RPBE run on B diffusion along the Σ7 (21-30)[0001] symmetric tilt grain boundary in hcp Ru (remark: the same calculation in r2SCAN missed its lab check) finished: relative energy of substitutional B, referenced to the most stable B state there = 0.67 eV, energy of the B interstitial relative to the lowest-energy B configuration there = 0.00 eV
DFT (PBEsol) run on migration of B along a Σ3 [1-10](111) symmetric tilt grain boundary in fcc-Ir (remark: the same calculation in r2SCAN missed its lab check) finished: relative energy of substitutional B, referenced to the most stable B state there = 0.66 eV, energy of the B interstitial relative to the lowest-energy B configuration there = 0.00 eV
r2SCAN meta-GGA run on B diffusion along the coincident-site Cu(111)/TaN(0001) heterointerface (Ta-terminated, WC-type TaN), matched at 4:3 surface cells, rotated by 30°, TaN strained by -0.6% and -0.6% (remark: this method missed its lab check; an idealized interface) finished: relative energy of substitutional B, referenced to the most stable B state there = 0.21 eV, energy of the B interstitial relative to the lowest-energy B configuration there = 0.00 eV